Computed values

1. step CH3OH* → CH2OH* + H* on DMPD-precovered Ru(0001) (1.3 DMPD/nm²), 1.59 nm² cell, dmpd: 2,4-dimethylpentadienyl: r2SCAN+rVV10//rev-vdW-DF2 (remark: the same calculation in rev-vdW-DF2 missed its lab check on clean surfaces' barriers) ETS − EIS, with the adsorbed reactant as initial state 0.68 eV, reverse reaction barrier with respect to separately adsorbed products 0.88 eV